Computed values

| formula | space group | case | functional | remark | result |
|---|---|---|---|---|---|
| hexagonal Hf2V3N5 | P-6m2, No. 187 | - | mTASK | - | density of states within about 0.2 eV of the Fermi level 0.346 states/eV per atom |
| Ti2S3Te | P3m1 | at 2 GPa | HSE06+D3(BJ) | - | density of states within about 0.2 eV of the Fermi level 0.226 states/eV per atom |
| gamma''-NbNi3 | I4/mmm, No. 139 | +1.5% biaxial strain parallel to (001) | TM | - | density of states within about 0.2 eV of the Fermi level 0.439 states/eV per atom; mean Fermi velocity 3.898 10⁵ m/s |
| tetragonal WV4 | I4/m, No. 87 | - | r²SCAN | - | density of states within about 0.2 eV of the Fermi level 1.327 states/eV per atom |
| tetragonal Y2Mn3FeSi4 | P-4m2, No. 115 | under +1.5% shear between [001] and [110] | PBEsol | - | density of states within about 0.2 eV of the Fermi level 0.496 states/eV per atom; spin polarisation near the Fermi level -12.20 %; largest spin moment on one atom 1.976 μB; energy relative to the unstrained cell 0.991 meV/atom; shear stress 1.432 GPa |
| hexagonal TiTe2 | P63mc, No. 186 | - | r2SCAN+rVV10 | - | density of states within about 0.2 eV of the Fermi level 0.432 states/eV per atom |
| Co7Ni2 | P-31m | - | HISS | - | density of states within about 0.2 eV of the Fermi level 0.392 states/eV per atom; spin polarisation near the Fermi level -45.05 %; largest spin moment on one atom 2.306 μB |
| CoNi2Li | P4/mmm | on the lattice of CoNi2Zn | PBEsol | - | density of states within about 0.2 eV of the Fermi level 0.772 states/eV per atom; mean Fermi velocity 3.249 10⁵ m/s; spin polarisation near the Fermi level -60.12 %; largest spin moment on one atom 1.639 μB; magnetocrystalline anisotropy (positive for an easy axis) 0.010 meV/atom; magnetocrystalline anisotropy per volume (positive for an easy axis) 0.153 MJ/m³ |
| tetragonal FeGa2 | P4/mmm, No. 123 | - | LDA | not the ground state; doubtful | density of states within about 0.2 eV of the Fermi level 0.634 states/eV per atom; mean Fermi velocity 4.465 10⁵ m/s |
| orthorhombic V6Ni3Pt | Amm2, No. 38 | pressure: 8 GPa | SG4 | - | density of states within about 0.2 eV of the Fermi level 0.947 states/eV per atom |
| rhombohedral Ca2TaPbO6 | R3, No. 146 | - | HSE06 | doubtful: the average over energy may be far from the value at the Fermi level itself, and can even change the other way | density of states within about 0.2 eV of the Fermi level 0.324 states/eV per atom |
| tetragonal Sc2ZnSb4 | P-4m2, No. 115 | -0.8% biaxial strain parallel to (001) | vdW-DF2 | doubtful: the k-mesh, or the interpolation on it, may be too coarse | density of states within about 0.2 eV of the Fermi level 0.380 states/eV per atom |
| rhombohedral Nb2IrGa3 | R-3m, No. 166 | - | OFR2 | - | density of states within about 0.2 eV of the Fermi level 0.583 states/eV per atom |
| monoclinic Ti2V2C3 | C2/m, No. 12 | - | PBEsol | - | density of states within about 0.2 eV of the Fermi level 0.404 states/eV per atom |
| monoclinic HgPbZn2Te4 | C2/m, No. 12 | - | LDA | - | density of states within about 0.2 eV of the Fermi level 0.336 states/eV per atom |
| trigonal Mo3S4Te2 | P-3m1, No. 164 | - | LDA | - | density of states within about 0.2 eV of the Fermi level 0.359 states/eV per atom |
| cubic Hf3ZrN4 | Pm-3m, No. 221 | - | PBEsol | - | density of states within about 0.2 eV of the Fermi level 0.307 states/eV per atom; shear modulus (Hill average) 170.8 GPa; Young's modulus (Hill average) 427.6 GPa; elastic constant C11 649.2 GPa; elastic constant C12 106.7 GPa; elastic constant C44 124.1 GPa |
| orthorhombic Sc2Pt3Pd3 | Pmmm, No. 47 | - | r²SCAN | - | density of states within about 0.2 eV of the Fermi level 0.753 states/eV per atom |
| tetragonal CrCo4Ga3 | P4/mmm, No. 123 | pressure: 4 GPa | PBEsol | - | density of states within about 0.2 eV of the Fermi level 0.659 states/eV per atom; spin polarisation near the Fermi level 62.14 %; largest spin moment on one atom 1.476 μB; magnetocrystalline anisotropy (positive for an easy axis) 0.033 meV/atom; magnetocrystalline anisotropy per volume (positive for an easy axis) 0.469 MJ/m³; orbital moment of the most magnetic element 0.003 μB |
| orthorhombic MoCo5 | Cmmm, No. 65 | -1.5% biaxial strain parallel to (100) | BEEF-vdW | - | density of states within about 0.2 eV of the Fermi level 1.164 states/eV per atom; spin polarisation near the Fermi level -40.03 %; largest spin moment on one atom 1.381 μB |
| orthorhombic V3RhPt4 | Amm2, No. 38 | pressure: 8 GPa | PBEsol | - | density of states within about 0.2 eV of the Fermi level 0.971 states/eV per atom |
| orthorhombic NbRu4Co3 | Cmm2, No. 35 | pressure: 1.5 GPa | PBEsol | - | density of states within about 0.2 eV of the Fermi level 1.170 states/eV per atom; spin polarisation near the Fermi level 6.78 %; largest spin moment on one atom 0.391 μB |
| tetragonal Rh8Cu | I4/mmm, No. 139 | - | PBEsol | - | density of states within about 0.2 eV of the Fermi level 1.639 states/eV per atom; shear modulus (Hill average) 136.3 GPa; Young's modulus (Hill average) 351.1 GPa; elastic constant C11 475.9 GPa; elastic constant C12 145.2 GPa; elastic constant C13 205.6 GPa |
| Pt2Cu3Al5 | P4/mmm | - | HSE12s | - | density of states within about 0.2 eV of the Fermi level 0.215 states/eV per atom |